Computed values

LaSeF (P63/mmc, hexagonal)
functional: DFT-PBEsol
lowest optical phonon frequency at Γ (imaginary shown as negative): 80.53 1/cm
mean high-frequency relative permittivity: 6.554
directionally averaged long-wavelength refractive index: 2.560

Pd4NiAgSn2 (Pmmm, orthorhombic)
functional: DFT-PBEsol
lowest optical phonon frequency at Γ (imaginary shown as negative): 80.82 1/cm

LiMn2Rh3 (P4/mmm)
functional: PET-OMat-S (machine-learned potential)
lowest optical phonon frequency at Γ (imaginary shown as negative): 102.1 1/cm

ZrTi2Pt (Ama2, orthorhombic)
functional: MACE-MPA-0 (machine-learned potential)
lowest optical phonon frequency at Γ (imaginary shown as negative): 71.97 1/cm

Ti3Mo13 (Amm2, orthorhombic)
functional: MACE-MPA-0 (machine-learned potential)
lowest optical phonon frequency at Γ (imaginary shown as negative): 140.5 1/cm

UNi5 (F-43m, cubic)
functional: GAM
lowest optical phonon frequency at Γ (imaginary shown as negative): 108.8 1/cm

Sc3Ir2Hg3 (P-62m, hexagonal)
functional: DFT-PBEsol
lowest optical phonon frequency at Γ (imaginary shown as negative): 53.59 1/cm

Hf2Pt3Si4 (P-3m1, trigonal)
functional: PET-OMat-S (machine-learned potential)
lowest optical phonon frequency at Γ (imaginary shown as negative): 46.93 1/cm